Computed values

alpha-quartz SiO2, H at an interstitial site (H_i), charge -1, atom: Si with 1 H at 1.51 Å and 4 O at 1.67 to 1.75 Å, 1.5 Å from the defect | r²SCAN | ground-state Bader charge of Si: 3.15 e | Bader charge difference Δq of Si (defective minus pristine crystal): -0.08 e